We ran scalar-relativistic r2SCAN on an isolated system of one neutral ruthenium atom and one neutral mercury atom (lowest electronic state found, positive when Hg carries the partial positive charge) and found that its dipole moment μ at an interatomic distance of 2.6 Å is 0.35 D.

When gaseous In(tfac) (tfac: trifluoroacetylacetonato) is calculated with PBE0-D3(BJ), the magnitude of the dipole moment is 3.00 D, the HOMO energy level is -7.09 eV, the calculated HOMO-LUMO energy gap is 5.18 eV, the E_ZPVE is 233.6 kJ mol⁻¹, the S°(298 K) is 456 J/(mol K) and the harmonic wavenumber of the strongest infrared band is 1682 cm⁻¹.

When an isolated pair of neutral Cl and Ir atoms (lowest electronic state found, positive if the Ir end is positive) is calculated with scalar-relativistic r2SCAN, the dipole moment μ at an interatomic distance of 0.3 Å is -4.56 D, the dipole moment μ at an interatomic distance of 0.35 Å is -2.98 D, the dipole moment μ at an interatomic distance of 0.4 Å is -2.37 D, the dipole moment μ at an interatomic distance of 0.45 Å is -2.11 D, the dipole moment μ at an interatomic distance of 0.5 Å is -1.73 D and the dipole moment μ at an interatomic distance of 0.6 Å is -0.45 D.

We ran ωB97M-V without VV10//ωB97X-D3(BJ) on gaseous Al(SiH3)Cl2 (name: dichloro(silyl)aluminium) and found that its magnitude of the dipole moment is 1.49 D.

We ran ωB97M-V without VV10//ωB97X-D3(BJ) on gaseous Al(allyl)Me2 (name: (allyl)dimethylaluminium) and found that its magnitude of the dipole moment is 0.67 D.

We ran ωB97X-D3(BJ) on gaseous MoO2(OB(OSiH3)2)Br and found that its permanent electric dipole moment (μ) is 3.25 D.

When gaseous ZnC8H24N4Si, the monomer of Zn2(C6H19N4Si)2(Et)2 (C6H19N4Si has SMILES CN(C)[Si]([NH-])(N(C)C)N(C)C) (from the crystal with space group P21/c, 2 formula units per primitive cell) is calculated with rev-vdW-DF2, the net dipole moment is 0.45 D.

When gaseous La(nacnac)3 (nacnac: N,N'-dimethyl-2,4-pentanediiminato) is calculated with PBE0-D3(BJ), the magnitude of the dipole moment is 0.08 D, the HOMO energy level is -4.95 eV, the calculated HOMO-LUMO energy gap is 4.31 eV, the E_ZPVE is 1515.3 kJ mol⁻¹, the S°(298 K) is 910 J/(mol K) and the harmonic wavenumber of the strongest infrared band is 1623 cm⁻¹.

When an isolated system of one neutral scandium atom and one neutral palladium atom (lowest electronic state found, positive when Pd carries the partial positive charge) is calculated with scalar-relativistic r2SCAN, the dipole moment μ at an interatomic distance of 0.25 Å is 0.98 D, the dipole moment μ at an interatomic distance of 0.3 Å is -0.16 D, the dipole moment μ at an interatomic distance of 0.35 Å is -1.46 D, the dipole moment μ at an interatomic distance of 0.4 Å is -3.60 D, the dipole moment μ at an interatomic distance of 0.45 Å is -4.83 D and the dipole moment μ at an interatomic distance of 0.5 Å is -3.45 D.

When gaseous CrO(OH)Cl3 is calculated with ωB97X-D3(BJ), the permanent electric dipole moment (μ) is 1.88 D.

We ran PBE0-D3(BJ) on gaseous ScCl2(NHtBu) and found that its magnitude of the dipole moment is 3.46 D, its HOMO energy level is -7.35 eV, its calculated HOMO-LUMO energy gap is 5.09 eV, its E_ZPVE is 367.3 kJ mol⁻¹, its S°(298 K) is 450 J/(mol K) and its harmonic wavenumber of the strongest infrared band is 1253 cm⁻¹.

We ran ωB97X-D3(BJ) on gaseous TiH(CH3)Cp2 and found that its permanent electric dipole moment (μ) is 1.83 D.

We ran PBE0-D3(BJ) on gaseous NbCl5(thf) (thf: tetrahydrofuran) and found that its magnitude of the dipole moment is 5.81 D, its HOMO energy level is -8.31 eV, its calculated HOMO-LUMO energy gap is 4.56 eV, its E_ZPVE is 332.0 kJ mol⁻¹, its S°(298 K) is 517 J/(mol K) and its harmonic wavenumber of the strongest infrared band is 383 cm⁻¹.

We ran ωB97X-D3(BJ) on gaseous Ti(CH3O)CpCl2 and found that its permanent electric dipole moment (μ) is 5.36 D.

When gaseous OsH(O)3(BH2O) is calculated with ωB97X-D3(BJ), the permanent electric dipole moment (μ) is 1.30 D.

We ran ωB97M-V without VV10//ωB97X-D3(BJ) on gaseous AlMe3(NH3) (name: amminetrimethylaluminium) and found that its magnitude of the dipole moment is 4.84 D.